DFT results

compound  case  method  remark  result
a-SiO2 surface, OH coverage 4.1 nm⁻²  reaction O-H* + O-AlEt2* → (O)2AlEt* + C2H6 (later ligand exchange; following O-H* + AlEt3 → O-AlEt2* + C2H6; the grafted Al is bonded to one O and one OH of the surface), lateral cell area of 1.45 nm²  ωB97M-V//r²SCAN+rVV10  r2SCAN+rVV10 missed its lab check on barriers; a higher saddle may lie on the way; one patch of a glass that a learned potential made  reaction barrier 0.60 eV; reverse activation barrier measured from the adsorbed final state 1.78 eV
Si(111)-H surface  reaction SiH4(g) + H* → SiH3* + H2(g) (exchange with a surface group; the molecule's Si atom gives one of its own H atoms to the leaving group, and takes the surface's) at a surface Si atom, lateral cell area of 1.15 nm²  ωB97M-V//r²SCAN+rVV10  not checked against measurements  Ea (relative to the adsorbed state) 2.52 eV; ΔETS with reactants at infinite separation as reference 2.34 eV; reverse activation barrier measured from the adsorbed final state 2.51 eV; energetic span of the reaction path, desorption included (largest rise from any state to a later one) 2.52 eV
Si0.5Ge0.5(100)-(2×1), with one H on each dimer atom  reaction Ge-H* + AsH3 → Ge-AsH2* + H2, 1.22 nm² cell  ωB97M-V//r²SCAN+rVV10  r2SCAN+rVV10 missed its lab check on barriers; one random arrangement of the alloy  activation energy Ea referenced to the adsorbed state 2.41 eV; ΔE‡ relative to the separated reactants 2.11 eV
amorphous Al2O3 with 7.2×10¹⁴ OH/cm²  reaction Hthd → thd* + H* (by O-H scission; Hthd = 2,2,6,6-tetramethyl-3,5-heptanedione (enol)), slab cell with a surface area of 2.22 nm²  rev-vdW-DF2//r²SCAN+rVV10  r2SCAN+rVV10 missed its lab check on barriers; one patch of a glass that a learned potential made; the slab has a lower form  activation energy Ea referenced to the adsorbed state 0.85 eV; ΔE‡ relative to the separated reactants -0.42 eV